Calculated properties

Q: What does HSE06 at r2SCAN's lattice give for Sn on Hf's site next to interstitial H in monoclinic HfO2 in P21/c (charge +1, C1 symmetry)?
A: The bond length H-O (at the defect) is 0.974 Å and the distance H···O (to the nearest acceptor that the defect's H faces) is 1.978 Å.